Simulation summary

formula & case & theory & remark & thermochemical threshold energy at 0 K [eV] \\
\hline
gas-phase dissociative electron attachment e⁻ + InMe2Cl → InMeCl⁻ + CH3 & - & B2GP-PLYP-D3(BJ)//ωB97X-D3(BJ) & not checked against measurements & 0.49 \\
electron-attachment-induced cleavage of vapor-phase AsHI into neutral AsH and the atomic iodine anion & - & CCSD(T)//ωB97X-D3(BJ) & not checked against measurements & -1.00 \\
dissociative attachment process e + RhO$_{3}$ → O + RhO$_{2}$⁻ in the gas phase & - & B2GP-PLYP-D3(BJ)//ωB97X-D3(BJ) & not checked against measurements; the double hybrid and the other functionals disagree & -0.75 \\
electron-attachment-induced cleavage of vapor-phase TaClBr$_{2}$ into neutral TaBr$_{2}$ and the atomic chlorine anion & - & B2GP-PLYP-D3(BJ)//ωB97X-D3(BJ) & not checked against measurements; a ground state's spin is unsure & 1.26 \\
gas-phase dissociative electron attachment e⁻ + MoOCl(OEt) → MoOCl⁻ + OEt & - & B2GP-PLYP-D3(BJ)//ωB97X-D3(BJ) & not checked against measurements; a ground state's spin is unsure; a structure keeps a stray imaginary mode & 2.79 \\
gas-phase ion-pair formation e⁻ + AlBr3(OMe2) → AlBr2(OMe2)⁺ + Br⁻ + e⁻ & - & PBE0-D3(BJ)//ωB97X-D3(BJ) & not checked against measurements & 7.11 \\
gas-phase dissociative ionization e⁻ + Mg(NHMe)2 → Mg(NHMe)⁺ + NHMe + 2 e⁻ & - & ωB97M-V//ωB97X-D3(BJ) & not checked against measurements & 10.14 \\
gas-phase dissociative electron attachment e⁻ + CHF=CH → CHF + CH⁻ & parent molecule: 2-fluorovinyl radical & ωB97M-V//ωB97X-D3(BJ) & not checked against measurements & 5.07 \\